DFT results

At the DFT-r2SCAN level, Ca2MnCo2Ge5 (#72) shows a largest atomic moment of 3.52 μB, a magnetisation of 0.00 T, a size of the spin polarisation at Fermi level of 0.0 % and a lead of parallel spins over the best other order of -50 meV per magnetic atom.
According to DFT-r2SCAN, Mg3Ni4O8 (#166) has a calculated least direct gap of 1.08 eV.